DFT results

Crystal & Space group & System & Method & Remark & Result \\
\hline
LaNiO$_{3}$/t-KNbO$_{3}$ (P4mm)/LaNiO$_{3}$ (001) junction with LaO-terminated electrodes at zero bias (short circuit) & - & NbO$_{2}$-terminated film of 17 cation planes, cubic perovskite LaNiO$_{3}$ electrodes coherently strained to the film, sharp interfaces, monodomain & r²SCAN+rVV10 & this method missed its lab check; sensitive to the k-mesh; carriers spilled into the film in r2SCAN+rVV10, so barriers and fields reflect a pinned band edge, not the interface; rough, as the potential in the film isn't linear; includes any change in the interface's bonding & change in the electron barrier on polarization switching (pointing away from the electrode minus toward it) 0.02 eV; change in the electron barrier on polarization switching (pointing away from the electrode minus toward it, scaled to a thick film) 0.05 eV; effective screening length 0.006 Å \\
amorphous Si:H at 10 at.% H concentration (cell composition H$_{12}$Si$_{108}$) & - & reaction Si-Si + HF → Si-F + H-Si of one molecule with one Si-Si bond, local geometry of one bond chosen for a low-lying saddle point: length 2.45 Å, target Si attached to 4 Si, departing Si attached to 4 Si at 102°, 114° and 118° relative to the bond & r²SCAN+rVV10 & a learned potential made the glass; some cells of the glass have a lower form & zero-point correction to the energy of the molecule beside the bond before it reacts (relative to the free gas and the empty glass) 0.02 eV; zero-point correction to the reaction energy (from the free gas and the empty glass) 0.03 eV \\
amorphous SiO$_{2}$ on an amorphous InGaZnO$_{4}$ substrate (structural model 2) & - & Si atom (bonded to 4 O at 1.61 to 1.62 Å; 6.1 Å into the amorphous SiO2 from the interface) in a stack & HSE06 ΔSCF & atoms' shifts narrowly missed their lab check; one small model of the interface; the frozen core made Si's shifts 12% too large in test molecules & core-level Si 2p binding-energy shift (relative to the mean line inside the amorphous SiO2) 0.22 eV \\
the second transition state in the aqueous cleavage of the Si-O bond of SiF2-O in the ring SiF2O(SiH2O)3 (a cluster model of SiO2) by HF2⁻ & - & 3 further explicit waters, etchant at 1 mol/L, associative path; at this point: Si-F forms and 2 H transfers & B3LYP-D4/C-PCM & - & Si-O distance (bond to the leaving group) 1.728 Å; magnitude of the imaginary frequency 110 cm-1; Si-F distance (forming bond) 2.254 Å; angle between the forming bond and the bond to the leaving group 83 degrees \\
Si & - & substitutional Cl dopant & DD-RSH-CAM & unreliable, as a larger cell changes the relaxation energy greatly & relaxation energy (hole capture at charge 0) 0.21 eV; mean phonon energy (hole capture at charge 0) 28 meV \\
Au–NH$_{3}$ bond cleavage in gas-phase Au(NH$_{3}$) & - & - & PBE0-D3(BJ)//ωB97X-D3(BJ) & not checked against measurements & bond dissociation energy at 0 K 0.54 eV \\
free-standing (112) slab of tetragonal (P42/nmc) Hf$_{0.5}$Zr$_{0.5}$O$_{2}$ with 4 cation layers & - & Miller indices referred to a 3.6 × 3.6 × 5.2 Å cell, alternating Hf and Zr planes, clean surface & r²SCAN on r²SCAN+rVV10 geometries & not checked against measurements & energy of the crystal that it was cut from relative to the bulk monoclinic (P21/c) phase 114.1 meV per cation \\
methylated amorphous SiO$_{2}$ with 2.8 Si-CH$_{3}$/nm² and 1.4 OH/nm² (model of SiOCH) & - & dicarbonyl(cyclopentadienyl)(ethyl)ruthenium adsorbed on a full inhibitor layer of (dimethylamino)trimethylsilane (bound by SiMe3(NMe2) + H* → SiC3H9* + C2H7N; 0.7 per nm²), lateral cell area: 1.45 nm² & transition-state theory on rev-vdW-DF2//r²SCAN+rVV10 & not checked against measurements; one patch of a glass that a learned potential made; the slab may have a lower form; with estimated vibrations & log10 of the rate constant of molecular desorption in s⁻¹ (150 °C) 12.5 \\
CH$_{3}$C* → CH$_{2}$C* + H* on the Si-terminated NiSi$_{2}$(111) surface & - & - & optB88-vdW//rev-vdW-DF2 & the same calculation in rev-vdW-DF2 missed its lab check & activation barrier from the adsorbed reactant 1.00 eV \\
hydroxylated α-Al$_{2}$O$_{3}$ (0001) facet with bridge-bonded OH at a surface concentration of 15.3/nm² & - & Cl atom (in HCl, which has no bond to the surface; bonded to H; accepting an H bond from O, donating an H bond to O) of reacted PCl3 (split into Cl2P (on O) and HCl (with H from the slab, with no bond to the surface)), surface coverage 0.73 nm⁻² & HSE06 ΔSCF on r²SCAN+rVV10 geometries & its lab check passed, but had no case like this; other products may be lower & core-level Cl 2p3/2 binding energy (from the vacuum level of the adsorbate-free surface, calibrated to one measured line) 202.93 eV \\
Σ29 symmetric tilt GB with boundary plane (520) and rotation axis [001] in face-centred cubic Al & - & - & GGA-PBEsol & not checked against measurements & work of separation 1.80 J/m² \\
CN(ads) on nitrogen-terminated ε-TaN(10$\bar{1}$1) & - & - & rev-vdW-DF2 & this method missed its lab check & formation energy (against CH4(g), NH3(g) and H2(g)) 0.84 eV \\
CH$_{3}$C(CH)O* → CH$_{3}$C(C)O* + H* on the Al-terminated RuAl(100) surface & - & - & rev-vdW-DF2 & not checked against measurements & reaction energy (each species adsorbed separately) 0.32 eV \\
gaseous Mo(CO)3 & - & name: tricarbonylmolybdenum & ωB97M-V//ωB97X-D3(BJ) & - & Mo 4d share of the orbital emptied by vertical ionization 70 %; O 2p share of the orbital emptied by vertical ionization 18 %; C 2p share of the orbital emptied by vertical ionization 9 %; root-mean-square radius of the orbital emptied by vertical ionization 1.7 Å \\
a-InGaZnO (In:Ga:Zn = 1:1:4) & - & Zn atom (neighbours O at 1.88, 2.01 and 2.02 Å; H at 1.63 Å; nearest metal Zn at 2.72 Å; 1.63 Å from the defect) at an O vacancy holding one H (charge -1; as H on metal; the missing O was bonded to 1 Ga and 2 Zn; nearest metals Zn at 1.6 Å, Zn at 1.7 Å, Zn at 2.1 Å, Zn at 2.2 Å and Zn at 3.3 Å) & LAK on r²SCAN geometries & such values missed their lab check; a learned potential made the glass; it may ionize in a larger cell; metals trap two of the electrons, and in HSE06 such forms are almost never as stable as charge +1; includes a lasting rearrangement of the glass & quadrupole coupling C_Q of ⁶⁷Zn 18.2 MHz; field-gradient asymmetry η 0.80 \\
CCCHO* dissociation into HCO* and C2* on Mo(111) & - & - & harmonic transition-state theory on RPBE//rev-vdW-DF2 & - & log10 of the forward rate constant in s⁻¹ (200 °C) 9.8; log10 of the forward rate constant in s⁻¹ (300 °C) 10.4; log10 of the forward rate constant in s⁻¹ (400 °C) 10.8; log10 of the backward rate constant in s⁻¹ (300 °C, per site at unit coverages) 8.5 \\
perovskite modification of GdScO$_{3}$ & - & (001) film at +3% biaxial strain, space group Cc, pseudocubic axes a ≤ b & r²SCAN+rVV10 & not checked against measurements & lattice constant a 4.068 Å; lattice constant b 4.068 Å; lattice constant c 3.944 Å; volume per formula unit 65.21 Å³; mean bond angle at the anions that join octahedra 142.7 degrees; largest deviation of a cell angle from 90° 1.6 degrees \\
rutile-based superlattice of TiO$_{2}$ and SiO$_{2}$ layered parallel to the (001) plane & - & 1 and 1 cation planes in turn, stress-free, space group Cmmm & DFT-LDA & not checked against measurements & calculated band gap 1.04 eV \\
CHCHCC* dissociation into CHCC* and CH* on Cu(111) & - & - & RPBE//rev-vdW-DF2 & - & activation barrier from the adsorbed reactant 2.02 eV \\
the gas-phase dissociative ionization e⁻ + CrOCl3 → CrOCl2⁺ + Cl + 2 e⁻ & - & - & ωB97M-V//ωB97X-D3(BJ) & not checked against measurements & thermochemical threshold energy at 0 K 12.70 eV \\
clean GaAs(110) & - & reaction Al(CH3)3(g) → Al(CH3)2* + CH3* (dissociative adsorption; Al(CH3)2 goes to the Ga atom and CH3 to the As atom) at two top atoms that surface each other across a trough (bare Ga and bare As), 1.35 nm² cell & r²SCAN+rVV10 & - & zero-point correction to the activation barrier (from the adsorbed state) -0.03 eV; zero-point correction to the transition-state energy (relative to the separated reactants) 0.01 eV; zero-point correction to the adsorption energy before reaction 0.04 eV; zero-point correction to the reaction energy (from the separated reactants to the product) 0.05 eV \\
loss of OH from Sc(OH)$_{2}$ to give Sc(OH) in the gas phase & - & - & r²SCAN-D4//ωB97X-D3(BJ) & not checked against measurements & bond dissociation energy at 0 K 5.21 eV \\
VN & P$\bar{6}$m2, no. 187 & vacancy-mediated migration of Al, substituting for V, as a complex with a vacant V site & r²SCAN & this method missed its lab check; a structure wasn't relaxed in its final electronic state & activation energy of diffusion at a fixed vacancy concentration 1.92 eV \\
amorphous gallium-zinc oxide (2:1 Ga:Zn) & - & Zn atom (neighbours O at 1.93, 1.93, 1.95 and 2.15 Å; nearest metal Zn at 3.02 Å), pristine structure from quench run 2 & LAK ΔSCF on r²SCAN geometries & not checked against measurements; a learned potential made the glass & core-level Zn 2p binding-energy shift (relative to its element's mean in the defect-free film) -0.18 eV \\